{"compound": "Ge5C3", "space_group": "P-43m", "method": "PW91", "remark": "doubtful", "Voigt–Reuss–Hill shear modulus [GPa]": 81.24, "VRH-averaged elastic modulus E [GPa]": 193.1, "elastic stiffness constant C11 [GPa]": 186.8, "elastic stiffness constant C12 [GPa]": 61.45, "elastic stiffness constant C44 [GPa]": 96.66, "ν_VRH": 0.188}
{"compound": "Co5 Fe2", "space_group": "#139", "method": "PET-OMat-S (machine-learned potential)", "Voigt–Reuss–Hill shear modulus [GPa]": 60.77, "VRH-averaged elastic modulus E [GPa]": 161.5, "elastic stiffness constant C11 [GPa]": 275.1, "elastic stiffness constant C12 [GPa]": 55.93, "elastic stiffness constant C13 [GPa]": 137.0, "elastic stiffness constant C33 [GPa]": 207.0}
{"compound": "Al1 La1 O6 Sc2", "space_group": "#146", "method": "SevenNet-0 (machine-learned potential)", "Voigt–Reuss–Hill shear modulus [GPa]": 74.66, "VRH-averaged elastic modulus E [GPa]": 193.9, "elastic stiffness constant C11 [GPa]": 301.0, "elastic stiffness constant C12 [GPa]": 127.8, "elastic stiffness constant C13 [GPa]": 98.91, "elastic stiffness constant C33 [GPa]": 218.4}
{"compound": "Ge1 N8 Si3 Sn2", "space_group": "#6", "method": "SevenNet-0 (machine-learned potential)", "Voigt–Reuss–Hill shear modulus [GPa]": 61.74, "VRH-averaged elastic modulus E [GPa]": 161.4, "ν_VRH": 0.307, "calculated Vickers hardness (empirical relation) [GPa]": 9.323, "longitudinal wave speed c_L in a polycrystal [km/s]": 6.861, "transverse acoustic velocity v_T in polycrystalline form [km/s]": 3.621}
{"compound": "Si4 Ti2 W1 Zr1", "space_group": "#6", "method": "PET-OMat-S (machine-learned potential)", "Voigt–Reuss–Hill shear modulus [GPa]": 92.98, "VRH-averaged elastic modulus E [GPa]": 233.7}
{"compound": "YAlO3 (yttrium monoaluminate)", "space_group": "#146", "method": "MACE-MPA-0 (machine-learned potential)", "Voigt–Reuss–Hill shear modulus [GPa]": 72.11, "VRH-averaged elastic modulus E [GPa]": 186.6, "elastic stiffness constant C11 [GPa]": 301.9, "elastic stiffness constant C12 [GPa]": 107.0, "elastic stiffness constant C13 [GPa]": 73.17, "elastic stiffness constant C33 [GPa]": 258.2}
{"compound": "wurtzite gallium monoarsenide", "space_group": "#186", "method": "DFT-PBEsol", "Voigt–Reuss–Hill shear modulus [GPa]": 40.16, "VRH-averaged elastic modulus E [GPa]": 100.1, "elastic stiffness constant C11 [GPa]": 124.2, "elastic stiffness constant C12 [GPa]": 42.47, "elastic stiffness constant C13 [GPa]": 29.28, "measured": "GaAs (F-43m): shear modulus = 46.6 GPa, Young's modulus = 124 GPa"}
{"compound": "HfGeSi2O8", "space_group": "P2/m", "method": "MACE-MPA-0+D3(BJ) (machine-learned potential)", "Voigt–Reuss–Hill shear modulus [GPa]": 156.1, "VRH-averaged elastic modulus E [GPa]": 389.7}
{"compound": "Au3Pd", "space_group": "Pm-3m", "system": "on the lattice of Au3Cu", "method": "PET-OMAD-S (machine-learned potential)", "Voigt–Reuss–Hill shear modulus [GPa]": 42.50, "VRH-averaged elastic modulus E [GPa]": 119.5, "elastic stiffness constant C11 [GPa]": 243.7, "elastic stiffness constant C12 [GPa]": 194.1, "elastic stiffness constant C44 [GPa]": 60.95, "ν_VRH": 0.406}
{"compound": "N3 Nb1 Ta1 Ti1", "space_group": "#156", "method": "PET-OMat-S (machine-learned potential)", "Voigt–Reuss–Hill shear modulus [GPa]": 105.5, "VRH-averaged elastic modulus E [GPa]": 281.4, "elastic stiffness constant C11 [GPa]": 415.7, "elastic stiffness constant C12 [GPa]": 170.0, "elastic stiffness constant C13 [GPa]": 247.6, "elastic stiffness constant C33 [GPa]": 381.5}
{"compound": "Ga4TeSeS2", "space_group": "P3m1", "method": "PET-MAD-S 1.6+D3(BJ) (machine-learned potential)", "Voigt–Reuss–Hill shear modulus [GPa]": 20.28, "VRH-averaged elastic modulus E [GPa]": 50.51, "elastic stiffness constant C11 [GPa]": 96.37, "elastic stiffness constant C12 [GPa]": 25.39, "elastic stiffness constant C13 [GPa]": 11.05, "elastic stiffness constant C33 [GPa]": 40.60}
{"compound": "InGa3Sb3As", "space_group": "Amm2", "method": "MACE-MPA-0 (machine-learned potential)", "Voigt–Reuss–Hill shear modulus [GPa]": 21.95, "VRH-averaged elastic modulus E [GPa]": 56.87, "ν_VRH": 0.296, "calculated Vickers hardness (empirical relation) [GPa]": 3.314, "longitudinal wave speed c_L in a polycrystal [km/s]": 3.786, "transverse acoustic velocity v_T in polycrystalline form [km/s]": 2.039}